DFT results

transition-state theory on r2SCAN+rVV10 predicts that tricarbonyl(trimethylenemethane)ruthenium adsorbed on a full inhibitor layer of benzoic acid (bound by PhCOOH → C7H5O2* + ½ H2; 1.9 per nm²), less one molecule per cell, on pristine Ru(0001) (A = 1.57 nm², P = 10 Pa) (remark: not checked against measurements; with estimated vibrations) has a log10 of the equilibrium fractional coverage by the intact molecule, ignoring reactions (250 °C) of 0.0. transition-state theory on r2SCAN+rVV10 predicts that the reaction [C2H3O2]* + Mo(CO)6 → [C2H3O2]Mo(CO)5* + CO at a full inhibitor layer of acetic acid (bound by AcOH → C2H3O2* + ½ H2; 5.6 per nm²), less one molecule per cell, on TiN (100), bare (A = 1.78 nm², P = 10 Pa) (remark: not checked against measurements; an upper limit; with estimated vibrations) has a Arrhenius activation energy of the reaction from the adsorbed state (250 °C) of 1.53 eV, a log10 of the prefactor of the reaction from the adsorbed state in s⁻¹ (250 °C) of 13.1, a log10 of the rate constant of the reaction from the adsorbed state in s⁻¹ (250 °C) of -1.6 and a log10 of the reaction probability per collision (250 °C) of -11.9. rev-vdW-DF2//r2SCAN+rVV10 gives the reaction O-H* + Ru(EtCp)2 → O-Ru(EtCp)* + EtCpH (Ru(EtCp)2 = bis(ethylcyclopentadienyl)ruthenium) at a full inhibitor layer of (dimethylamino)dimethyl(octyl)silane (bound by SiMe2(nOct)(NMe2) + H* → SiC10H23* + C2H7N; 2.8 per nm²), less one molecule per cell, on a-SiO2 with a surface OH coverage of 4.1 per nm² (1.45 nm² of surface per supercell) (remark: not checked against measurements; an unconfirmed saddle; one patch of a glass that a learned potential made; the reference layer relaxed to a lower form; the slab has a lower form) a transition-state energy (relative to the separated reactants) of 1.26 eV and an activation barrier (from the adsorbed state) of 2.08 eV. transition-state theory on r2SCAN+rVV10 predicts that the reaction HfCl4 → HfCl3* + Cl* at a full inhibitor layer of aniline (bound by aniline → aniline*; 3.3 per nm²) on amorphous HfO2 bearing 6.7 fluorine atoms per square nanometer (A = 1.19 nm², P = 10 Pa) (remark: not checked against measurements; a surface atom is drawn up, over an unknown barrier; from a constrained structure, not a true saddle; one patch of a glass that a learned potential made; the product can fall back, so it assumes a further step that takes 1 s; the slab has a lower form; the true top may be higher; with estimated vibrations) has a log10 of the net rate per site in s⁻¹, ignoring competing reactions (150 °C) of -7.0, a log10 of the net rate per site in s⁻¹, ignoring competing reactions (250 °C) of -8.3 and a log10 of the net rate per site in s⁻¹, ignoring competing reactions (350 °C) of -9.2. transition-state theory on rev-vdW-DF2//r2SCAN+rVV10 predicts that the reaction O-H* + WOCl4 → O-WOCl3* + HCl at a full inhibitor layer of aniline (bound by aniline + OH* → C6H6N* + H2O; 4.5 per nm²), less one molecule per cell, on amorphous Al2O3 with 7.2 OH per nm² (1.11 nm² cell, gas at 10 Pa) (remark: not checked against measurements; from a constrained structure, not a true saddle; one patch of a glass that a learned potential made; the slab has a lower form; the true top may be higher; with estimated vibrations) has a log10 of the net rate per site in s⁻¹, ignoring competing reactions (250 °C) of -15.2, a log10 of the net rate per site in s⁻¹, ignoring competing reactions (400 °C) of -12.0 and a log10 of the net rate per site in s⁻¹, ignoring competing reactions (550 °C) of -9.9. transition-state theory on r2SCAN+rVV10 predicts that tricarbonyl(trimethylenemethane)ruthenium adsorbed on a full inhibitor layer of hexafluoroacetylacetone (enol) (bound by Hhfac → C5HO2F6* + ½ H2; 2.7 per nm²), less one molecule per cell, on pristine Cu(111) (A = 1.48 nm², P = 10 Pa) (remark: not checked against measurements; the inhibitors move aside, over an unknown barrier; with estimated vibrations) has a log10 of the equilibrium fractional coverage by the intact molecule, ignoring reactions (250 °C) of -1.5. transition-state theory on r2SCAN+rVV10 predicts that the reaction [C4H9S]* + MoO2(acac)2 → acac* + [C4H9S]MoO2(acac) (MoO2(acac)2 = bis(acetylacetonato)dioxomolybdenum) at a full inhibitor layer of butanethiol (bound by BuSH → C4H9S* + ½ H2; 6.1 per nm²) on pristine W(110) (A = 1.48 nm², P = 10 Pa) (remark: not checked against measurements; from a constrained structure, not a true saddle; its electronic state is in doubt; the final products' energy is unknown; with estimated vibrations) has a log10 of the net rate per site in s⁻¹, ignoring competing reactions (150 °C) of -85.0, a log10 of the net rate per site in s⁻¹, ignoring competing reactions (250 °C) of -69.9 and a log10 of the net rate per site in s⁻¹, ignoring competing reactions (350 °C) of -59.6. optB88-vdW//r2SCAN+rVV10 predicts that the reaction HfCl4 → HfCl3* + Cl* at a full inhibitor layer of (dimethylamino)trimethylsilane (bound by SiMe3(NMe2) + H* → SiC3H9* + C2H7N; 2.8 per nm²) on hydroxylated wz-ZnO(0001) slab with a bridging OH surface density of 5.6 nm⁻² (1.44 nm² of surface per supercell) (remark: not checked against measurements; the polar slab has an unscreened field) has a transition-state energy (relative to the separated reactants) of 0.75 eV and an activation barrier (from the adsorbed state) of 1.19 eV.